DFT results

AgCu2SbSe4 (I-4) | r2SCAN+rVV10 | shear modulus μ 17 GPa | Young's modulus 48 GPa
As2K2Pd (110) surface (Cmcm) | RPBE | DFT-RPBE adsorption energy E_ad of molecularly adsorbed CO2 -0.54 eV
TbAl4 (Imma) | DFT (r2SCAN) | atomic volume 18.8 Å³/atom
La3CuN3 (P4/mmm) | r2SCAN, with the LDA for the positron | positron bulk lifetime τ_b 151 ps
Al2LaPt2 (201) surface (P4/nmm) | DFT (PBEsol) | surface energy per unit area 1.37 J/m2
SrEr2O4 (Pnma) | DFT (r2SCAN) | atomic volume 14.2 Å³/atom
SbTi5 (Cmmm) | DFT (r2SCAN) | shear modulus μ 51 GPa | Young's modulus 132 GPa
IrNTi3 (Cmcm) | DFT (r2SCAN) | total magnetic moment per atom 0.00 μB/atom
GaGeO3 (C2/c) | hybrid DFT (HSE06) | E_f -1.51 eV/atom
Bi2Ca2O5 (P-1), N_O center | the study of a defect (r2SCAN, against HSE06's band edges) | mid-gap defect formation energy in the most favourable chemical-potential limit 3.12 eV
Ca2O3Sc (Immm), N_i center | DFT (r2SCAN) (remark: with the framework broken) | binding energy of a single interstitial N atom 1.60 eV
AgBi5S8 (F-43m) | r2SCAN+rVV10 | ρ 6.06 g cm⁻³ | E_hull (compound itself excluded from the hull) 65 meV per atom | crystal binding energy relative to isolated atoms 3.25 eV/atom
Mg16Sr3 (11-21) surface (P6_3/mmc) | DFT (r2SCAN) | surface energy per unit area 0.75 J/m2
rock-salt CaO (Fm-3m), (100) surface, against: CdTe | band alignment (HSE06, as a correction to r2SCAN+rVV10) | HSE06 conduction band offset relative to CdTe for the most stable surface 4.49 eV | hole barrier height Φ_h from CdTe (HSE06, most stable facet) -0.75 eV | lower of the HSE06 electron and hole injection barriers from CdTe -0.75 eV
NNi2V4 (Fd-3m) | DFT (r2SCAN) | largest atomic magnetic moment 0.61 μ_B | net magnetization 0.00 T | Fermi-level spin polarization magnitude 0.00 % | energy by which FM order is favored over the best competing order -9 meV per magnetic atom
Be2MgTe3 (Cmc2_1) | hybrid DFT (HSE06) | calculated energy band gap 3.16 eV
LaNiAg (Pnma), (112) surface, no spin | DFT (r2SCAN) | workfunction 3.17 eV
LiVP2Se6 (C2) | r2SCAN+rVV10 | calculated energy band gap 0.25 eV
Mn5Ti4V3 (Amm2) | DFT (r2SCAN) | atomic volume 14.2 Å³/atom
CaIr2Si (I41/amd) | DFT (r2SCAN) | B_0 158 GPa
MnPdTe4 (C2/m) | r2SCAN+rVV10 | exfoliation energy (E_exf) 28.85 meV/Å²
Ga3PSe3 (Pmn2_1) | DFT (r2SCAN) | E_f -0.64 eV/atom
SrLa17Sc6O36 (P1), (1-10) surface | DFT (r2SCAN) | surface energy per unit area 0.96 J/m2
Th2S3-type titanium(III) oxide (Pnma) | DD-r2SCANH | calculated energy band gap 0.57 eV [experiment: Ti2O3 (corundum): band gap 0.1 eV (approximate, low-temperature semiconducting phase)]
CdSe3Zn2 (Cc), Tl_Zn center | the study of a defect (r2SCAN+rVV10, against HSE06's band edges, with one trapped carrier's self-interaction removed) | mid-gap defect formation energy in the most favourable chemical-potential limit 0.50 eV | ΔH_f of the defect at E_F = E_VBM + E_g/2 on its energetically preferred site, in its most favorable growth limit 0.50 eV
GaIrO4 (Cmmm) | DFT (r2SCAN) | total magnetic moment per atom 0.00 μB/atom
Ca4SSb2 (100) surface (I-42d) | DFT (r2SCAN) (remark: may be polar) | surface energy per unit area 0.89 J/m2
BiLuO6Sr2 (P2_1/c) | DFT (r2SCAN) | ρ 7.50 g cm⁻³ | E_hull (compound itself excluded from the hull) -55 meV per atom | crystal binding energy relative to isolated atoms 5.40 eV/atom
C3FeO3S (P-1) | r2SCAN+rVV10 | ρ 2.24 g cm⁻³ | E_hull (compound itself excluded from the hull) 300 meV per atom | crystal binding energy relative to isolated atoms 5.62 eV/atom
In2SiTe (I-42d), (110) surface | the study of adsorption in HSE06+D4 (starting from r2SCAN's structures) | energy of adsorption of CO from the D4-corrected HSE06 hybrid functional -0.69 eV
Sc5Co (Cmcm) | DFT (r2SCAN) | total magnetic moment per atom 0.35 μB/atom
zabuyelite (Li2CO3) (C2/c) | DFT (r2SCAN) | STH level depth 2.66 eV | stabilisation energy of the self-trapped hole relative to the delocalised hole 1.13 eV